compound & space group & theory & result \\
\hline
SrY2Si3O10 & P-1 & r2SCAN meta-GGA & elastic constant C44 41.5 GPa; elastic constant C55 36.7 GPa; elastic constant C66 33.5 GPa; elastic constant C14 -0.4 GPa; elastic constant C15 8.1 GPa; elastic constant C16 -12.1 GPa \\
Li4ZrF8 & Pnma & r2SCAN meta-GGA & elastic constant C11 126 GPa; elastic constant C12 50.8 GPa; elastic constant C13 34.1 GPa; elastic constant C22 146 GPa; elastic constant C23 39.7 GPa; elastic constant C33 107 GPa \\
Ba3CoC4 & C2/m & r2SCAN meta-GGA & elastic constant C11 118 GPa; elastic constant C12 14.3 GPa; elastic constant C13 42.1 GPa; elastic constant C22 70.9 GPa; elastic constant C23 21.5 GPa; elastic constant C33 66.5 GPa \\
YAuSnS3 & Cmcm & r2SCAN meta-GGA & elastic constant C44 12.1 GPa; elastic constant C55 20.4 GPa; elastic constant C66 26.2 GPa \\
La4PTeS2 & P2/m & r2SCAN+rVV10 & elastic constant C44 61.4 GPa; elastic constant C55 61.0 GPa; elastic constant C66 43.9 GPa; elastic constant C15 -25.6 GPa; elastic constant C25 25.6 GPa; elastic constant C35 1.9 GPa \\
Y2O2(CO3) & Cmcm & r2SCAN meta-GGA & elastic constant C11 192 GPa; elastic constant C12 107 GPa; elastic constant C13 89.5 GPa; elastic constant C22 179 GPa; elastic constant C23 110 GPa; elastic constant C33 282 GPa \\
Pd4GeSi3 & Pm & r2SCAN meta-GGA & elastic constant C11 237 GPa; elastic constant C12 128 GPa; elastic constant C13 106 GPa; elastic constant C22 180 GPa; elastic constant C23 141 GPa; elastic constant C33 235 GPa \\
Sc4AsTe3 & I4/mmm & r2SCAN meta-GGA & elastic constant C11 173 GPa; elastic constant C12 23.1 GPa; elastic constant C13 27.7 GPa; elastic constant C33 123 GPa; elastic constant C44 25.8 GPa; elastic constant C66 29.1 GPa \\
Ti2ON2 & P1 & r2SCAN meta-GGA & elastic constant C44 111 GPa; elastic constant C55 112 GPa; elastic constant C66 114 GPa; elastic constant C14 1.7 GPa; elastic constant C15 0.1 GPa; elastic constant C16 0.9 GPa \\
MnBO3 & P-1 & r2SCAN+U & elastic constant C44 96.4 GPa; elastic constant C55 108 GPa; elastic constant C66 57.6 GPa; elastic constant C14 -14.7 GPa; elastic constant C15 -15.8 GPa; elastic constant C16 -13.8 GPa \\
Nb2PtSe6 & C2/m & r2SCAN+rVV10 & elastic constant C46 -4.8 GPa \\
MnNi6Zn & P-6m2 & r2SCAN meta-GGA & elastic constant C11 294 GPa; elastic constant C12 150 GPa; elastic constant C13 103 GPa; elastic constant C33 364 GPa; elastic constant C44 65.9 GPa \\
CoPtS4 & P2/m & r2SCAN+rVV10 & elastic constant C11 70.1 GPa; elastic constant C12 28.1 GPa; elastic constant C13 30.6 GPa; elastic constant C22 218 GPa; elastic constant C23 75.8 GPa; elastic constant C33 230 GPa \\
CrB-type ScSi & - & r2SCAN meta-GGA & elastic constant C11 184 GPa; elastic constant C12 46.5 GPa; elastic constant C13 78.0 GPa; elastic constant C22 249 GPa; elastic constant C23 32.2 GPa; elastic constant C33 219 GPa \\
C8H9NO3 & P-1 & r2SCAN+rVV10 & elastic constant C44 5.3 GPa; elastic constant C55 19.5 GPa; elastic constant C66 9.0 GPa; elastic constant C14 0.4 GPa; elastic constant C15 -14.4 GPa; elastic constant C16 -5.0 GPa \\
Y3In & P63/mmc & r2SCAN meta-GGA & elastic constant C11 86.6 GPa; elastic constant C12 33.7 GPa; elastic constant C13 29.6 GPa; elastic constant C33 96.7 GPa; elastic constant C44 32.9 GPa \\
BiCoFeO5 & Pbam & r2SCAN+U & elastic constant C11 190 GPa; elastic constant C12 122 GPa; elastic constant C13 104 GPa; elastic constant C22 335 GPa; elastic constant C23 131 GPa; elastic constant C33 304 GPa \\
orthorhombic Ag2SO4 & Fddd & r2SCAN meta-GGA & elastic constant C11 79.2 GPa; elastic constant C12 55.4 GPa; elastic constant C13 64.7 GPa; elastic constant C22 70.5 GPa; elastic constant C23 69.3 GPa; elastic constant C33 128 GPa \\
alpha-ThCl4 & - & r2SCAN+rVV10 & elastic constant C16 5.6 GPa \\
MgNiFe4O8 & C2/m & r2SCAN+U & elastic constant C44 74.5 GPa; elastic constant C55 68.6 GPa; elastic constant C66 82.7 GPa; elastic constant C15 -14.1 GPa; elastic constant C25 13.2 GPa; elastic constant C35 3.4 GPa \\
CrWN2 & Amm2 & r2SCAN meta-GGA & elastic constant C11 620 GPa; elastic constant C12 188 GPa; elastic constant C13 80.5 GPa; elastic constant C22 657 GPa; elastic constant C23 142 GPa; elastic constant C33 449 GPa \\
P2Se2O9 & Cc & r2SCAN meta-GGA & elastic constant C11 185 GPa; elastic constant C12 49.1 GPa; elastic constant C13 22.4 GPa; elastic constant C22 95.0 GPa; elastic constant C23 30.5 GPa; elastic constant C33 98.8 GPa \\
LaIrCuAl5 & Imm2 & r2SCAN meta-GGA & elastic constant C44 54.4 GPa; elastic constant C55 59.9 GPa; elastic constant C66 77.8 GPa \\
Ti2VTe4 & Cm & r2SCAN meta-GGA & elastic constant C46 6.3 GPa \\